First-principles data

FrGeCl3 (space group R3m) by r2SCAN+rVV10 => closest Ge–Cl contact distance 2.38 angstrom, closest Fr–Cl contact distance 3.81 angstrom